Computed values

Q: What does PBEsol (partly with r2SCAN force constants) + T-matrix and Boltzmann transport give for a vanadium-on-Zn substitution in zinc oxide (charge +3, no free-carrier scattering, 1e20 defects/cm³, averaged over directions) (remark: the same calculation in r2SCAN missed its lab check on dopants that give free carriers; the defect's scattering is probably a little low)?
A: The lattice thermal conductivity at 300 K (free paths limited by boundaries to 20 nm) is 7.03 W/(m K), the lattice thermal conductivity at 300 K (free paths limited by boundaries to 100 nm) is 11.5 W/(m K) and the lattice thermal conductivity at 300 K (free paths limited by boundaries to 1000 nm) is 18.0 W/(m K).